compound & symmetry & functional & volume [Å³ per atom] \\
\hline
Hf(CN₂)₂ (hafnium carbodiimide) & Pbcn & r2SCAN & 16.1 \\
CuInGeSe₄ & I4̄ & r2SCAN+rVV10 & 25.1 \\